Calculated properties

The (21-31) surface of Lu2Fe3Al (R-3m) was studied in DFT-r2SCAN, where its electron work function equals 3.40 eV. Within DFT-r2SCAN, the (2 2 1) Mo<sub>3</sub>Ni surface (Pm-3n) (non-spin-polarized) is found to have an electron work function of 4.13 eV. the (0 2 1) Y<sub>5</sub>Fe<sub>2</sub>Te<sub>2</sub> surface (Cmcm) was studied in DFT-r2SCAN, where its electron work function equals 2.81 eV. the (0 0 1) BaNi<sub>3</sub>Si<sub>2</sub> surface (C2/m) (non-spin-polarized) was studied in DFT-r2SCAN, where its electron work function equals 1.68 eV. Within DFT-r2SCAN, the (111) surface of LiPd2Sn (Fm-3m) is found to have an electron work function of 3.16 eV. Within DFT-r2SCAN, the (10-10) InHf<sub>3</sub>N<sub>2</sub> surface (P6<sub>3</sub>/mmc) is found to have an electron work function of 3.42 eV. the (1 1 0) Li<sub>2</sub>Ag<sub>4</sub>In<sub>3</sub> surface (C2/m) was studied in DFT-r2SCAN, where its electron work function equals 3.96 eV. the (1 3 0) VCr<sub>2</sub>C<sub>2</sub> surface (Cmcm) was studied in DFT-r2SCAN, where its electron work function equals 4.38 eV. Within r2SCAN+rVV10, the (0 0 1) LiPdIn<sub>4</sub> surface (I4/mcm) is found to have an electron work function of 3.20 eV. the (10-10) HfTiInN surface (P-3m1) was studied in DFT-r2SCAN, where its electron work function equals 3.82 eV. the (1 1 1) EuH surface (Fm-3m) was studied in DFT-r2SCAN, where its electron work function equals 3.22 eV. Within DFT-r2SCAN, the (510) surface of Co7Al3 (C2/m) is found to have an electron work function of 4.90 eV. the (1 0 0) Heusler Cu<sub>2</sub>MnSn surface was studied in DFT-r2SCAN, where its electron work function equals 4.31 eV. Within r2SCAN+rVV10, the (010) surface of NiTiTe2 (Pmna) (no spin) is found to have an electron work function of 4.76 eV. the (0 1 0) Magnéli phase V<sub>6</sub>O<sub>11</sub> surface was studied in r2SCAN+rVV10, where its electron work function equals 4.77 eV. the (1 0 2) CoNiPt<sub>2</sub> surface (P4/mmm) was studied in DFT-r2SCAN, where its electron work function equals 5.03 eV. Within DFT-r2SCAN, the (0 1 0) AgSbTe surface (Pnma) is found to have an electron work function of 4.97 eV. The (103) surface of Zr2Ag (I4/mmm) was studied in r2SCAN+rVV10, where its electron work function equals 4.02 eV. the (01-13) Li<sub>4</sub>Ag<sub>4</sub>In surface (P-3m1) was studied in DFT-r2SCAN, where its electron work function equals 3.62 eV. Within DFT-r2SCAN, the (10-10) Zr<sub>2</sub>GaN surface (P6<sub>3</sub>/mmc) is found to have an electron work function of 3.57 eV. The (013) surface of Cu2TiS4 (Imma) was studied in DFT-r2SCAN, where its electron work function equals 5.69 eV. Within DFT-r2SCAN, the (221) surface of LaFe3Al2 (Cmmm) is found to have an electron work function of 3.55 eV. the (1 1 0) ScCu<sub>2</sub> surface (I4/mmm) was studied in DFT-r2SCAN, where its electron work function equals 3.94 eV. the (2 2 1) LaMg<sub>4</sub>Al<sub>2</sub> surface (P4<sub>2</sub>/mnm) was studied in DFT-r2SCAN, where its electron work function equals 3.64 eV.